Simulation summary

Q: What does r2SCAN+rVV10 give for a gain peak (mostly the antisymmetric C-H stretch of CH3 bonded to N) in the infrared difference spectrum (after less before, reacting groups only, field normal to the surface, 20 cm-1 line width) of the step O-H* + SiMe2(NMe2)2 → O-SiMe2(NMe2)* + HNMe2 on α-cristobalite SiO<sub>2</sub>(101) surface with 4.9 single silanol groups per nm² (simulation cell of 1.6 nm²) (remark: such values missed their lab check in r2SCAN+rVV10; the product may have lower forms)?
A: The harmonic frequency ω is 3042 1/cm.

Q: What does r2SCAN+rVV10 give for the band of the Si-H stretch of SiH bonded to three Si (2 modes per cell) at the reacting site after the step SiH3Cl(g) → SiH3* + Cl* (at two bonded surface atoms (bare Si and bare Si)) on Si(110) surface with all other sites capped by H (simulation cell of 1.3 nm²) (remark: the product may have lower forms)?
A: The harmonic band position averaged over modes with intensities as weights is 2169 1/cm, the Morse estimate of the anharmonic vibrational wave number is 2090 1/cm and the ω<sub>harm</sub> (D in place of H) is 1559 1/cm.